Calculated properties

LAK predicts that ordered TiSi₀.₆₂₅Ge₀.₃₇₅ (#6) (uniaxial strain ε = +3% along [010]) has an average DOS within approximately ±0.4 eV of the Fermi level of 0.603 states/eV per atom.
rSCAN gives C1 N2 Ti3 (#69) an average DOS within approximately ±0.4 eV of the Fermi level of 0.333 states/eV per atom.
DFT-PBEsol gives K4 Sb3 (#63) an average DOS within approximately ±0.4 eV of the Fermi level of 0.342 states/eV per atom.
revPBE predicts that Mn1 S2 (#205) has an average DOS within approximately ±0.4 eV of the Fermi level of 0.565 states/eV per atom, a spin polarisation of the electronic states near the Fermi level of -95.73 % and a highest spin moment of any atom of 1.091 μB. Measurements on Mn1 S2 (pyrite, Pa-3) find an ordered moment of 5 μB (for Mn).
vdW-DF-cx predicts that ZrMo3Te8 (Pm) has an average DOS within approximately ±0.4 eV of the Fermi level of 0.534 states/eV per atom.
WC predicts that N3 Ta1 Ti1 W1 (#6) has an average DOS within approximately ±0.4 eV of the Fermi level of 0.211 states/eV per atom.
vdW-DF-cx gives Al4 N3 Sb1 (#156) (remark: doubtful: the cells may differ in a second way, such as a distortion that only some of them made, so their differences needn't come from the stated change) an average DOS within approximately ±0.4 eV of the Fermi level of 0.117 states/eV per atom.
DFT-PBEsol predicts that Al1 Co4 Ta1 (#164) (FM ordering) has an average DOS within approximately ±0.4 eV of the Fermi level of 1.211 states/eV per atom, a spin polarisation of the electronic states near the Fermi level of -14.28 % and a highest spin moment of any atom of 0.910 μB.
DFT-PBEsol predicts that Fe2 Mn1 (#12) (-2.25% [100] uniaxial strain, lateral dimensions fixed) (remark: doubtful) has an average DOS within approximately ±0.4 eV of the Fermi level of 1.186 states/eV per atom, a highest spin moment of any atom of 1.276 μB, a strain energy of 7.905 meV atom⁻¹ and a uniaxial normal stress (compression negative) of -10.89 GPa.
MS2 predicts that Fe1 Nb1 Te4 (#6) has an average DOS within approximately ±0.4 eV of the Fermi level of 0.629 states/eV per atom.
rev-vdW-DF2 predicts that Mn2AsCl (P4mm) (+1.2% biaxial strain in the (001) plane) (remark: doubtful) has an average DOS within approximately ±0.4 eV of the Fermi level of 0.341 states/eV per atom.
DFT (r2SCAN) gives Mo2 Nb1 S8 W1 (#8) (under 6 GPa) (remark: doubtful) an average DOS within approximately ±0.4 eV of the Fermi level of 0.223 states/eV per atom.
revPBE gives HfZrMo4N6 (C2/m) (on the lattice of HfZrTi4N6) an average DOS within approximately ±0.4 eV of the Fermi level of 0.512 states/eV per atom.
DFT-PBE predicts that C1 N1 Ta2 (#44) (ordering with Imm2 symmetry, 75% of pairs unlike) has an average DOS within approximately ±0.4 eV of the Fermi level of 0.484 states/eV per atom.
DFT (r2SCAN) gives CuAuAg6In4 (Cm) an average DOS within approximately ±0.4 eV of the Fermi level of 0.277 states/eV per atom.
DFT-PBEsol predicts that W5MoN6 (P3m1) has an average DOS within approximately ±0.4 eV of the Fermi level of 0.661 states/eV per atom.
PBE+D3(BJ) predicts that NbMo2ReS8 (P-6m2) (-2.25% biaxial strain in the (0001) plane, other dimensions held) has an average DOS within approximately ±0.4 eV of the Fermi level of 0.407 states/eV per atom, a highest spin moment of any atom of 0.001 μB, a strain energy of 13.54 meV atom⁻¹ and a mean in-plane stress σ∥ (positive = tensile) of -4.977 GPa.
optB86b-vdW predicts that LiScN2I2 (P21/c) has an average DOS within approximately ±0.4 eV of the Fermi level of 0.338 states/eV per atom.
WC gives Ba2 Fe1 Nb1 O6 (#123) (ordering with P4/mmm symmetry, 33% of pairs unlike) (remark: not the ground state) an average DOS within approximately ±0.4 eV of the Fermi level of 0.213 states/eV per atom, a spin polarisation of the electronic states near the Fermi level of -38.01 % and a highest spin moment of any atom of 3.374 μB.
DFT (r2SCAN) predicts that ordered Ta₀.₃₇₅Nb₀.₆₂₅N (#156) ((0001) biaxial strain, ε = +1.5%) has an average DOS within approximately ±0.4 eV of the Fermi level of 0.085 states/eV per atom, a strain energy of 11.65 meV atom⁻¹ and a mean in-plane stress σ∥ (positive = tensile) of 11.25 GPa.
PBE+D3(BJ) gives Mo1 Se8 Ti1 Zr2 (#10) (uniaxial strain ε = -3% along [010]) (remark: doubtful: the average over energy may be far from the value at the Fermi level itself, and can even change the other way) an average DOS within approximately ±0.4 eV of the Fermi level of 0.462 states/eV per atom.
DFT (r2SCAN) gives ZrTiGe2Si2 (P2) (+1% biaxial strain in the (001) plane) an average DOS within approximately ±0.4 eV of the Fermi level of 0.348 states/eV per atom, a strain energy of 2.403 meV atom⁻¹ and a mean in-plane stress σ∥ (positive = tensile) of 2.499 GPa.
revPBE gives ordered Fe₃Sn₀.₅Si₁.₅Pb (#156) an average DOS within approximately ±0.4 eV of the Fermi level of 0.953 states/eV per atom, a spin polarisation of the electronic states near the Fermi level of -51.42 % and a highest spin moment of any atom of 1.300 μB.
GFN1-xTB (tight binding) gives C3 Ge3 Nb1 Si5 (#156) ((0001) biaxial strain, ε = +2.4%) an average DOS within approximately ±0.4 eV of the Fermi level of 0.517 states/eV per atom, a strain energy of 8.652 meV atom⁻¹ and a mean in-plane stress σ∥ (positive = tensile) of 3.397 GPa.